We ran DD-r2SCANH on B2S2O9 (C2, No. 5) and found that its difference between the lowest direct and fundamental band gaps (E_dir − Eg) in DD-r2SCANH is 0.31 eV.
When Th2Ta3Si4 (thorium tantalum silicide) (P21/c, No. 14) is calculated with DFT-r2SCAN, the minimum over directions of the r2SCAN phonon-limited resistivity ρ at room temperature is 38.86 micro-ohm cm.